When CoPdSi2 (Pmc21) is calculated with PET-OMat-S (machine-learned potential), the bulk modulus K is 167 GPa.
We ran PBEsol on Ga3AlP2Bi2 (Amm2) and found that its bulk modulus K is 57 GPa.